According to GGA-PBEsol, Lu3Bi3Al2N (Fmm2, #42) (at the lattice parameters of Lu3Sc3Al2N) has a ⟨dNN⟩ of 2.457 Å and a mean first-shell distance at the Bi site of 2.427 Å.

According to GGA-PBEsol, Ta2PtSi2 (Immm, #71) (at the lattice parameters of Zr2PtSi2) has a ⟨dNN⟩ of 2.528 Å and a mean Ta-site bond distance (CN = 15) of 3.075 Å.

According to HSE, Ga2InPAs2 (P3m1, #156) (ε_biax = +3% in the (0001) plane, all other strains zero) has a ⟨dNN⟩ of 2.485 Å, a shortest As–X distance (X in the first shell) of 2.483 Å and a longest As bond length in the first coordination shell of 2.662 Å.

At the r²SCAN level, ZrNb6Au (Amm2) (on the lattice of TaNb6Au) shows a ⟨dNN⟩ of 2.810 Å and a mean Zr-site bond distance (CN = 14) of 3.067 Å.